Calculated properties

- C12H8Br2FeN4 in No. 58: r2SCAN+rVV10 shifted to the HSE06 gap refractive index along the a axis at 589 nm 1.96, index of refraction for b-polarized light (589 nm) 2.11, index of refraction along c at a wavelength of 589 nm 1.64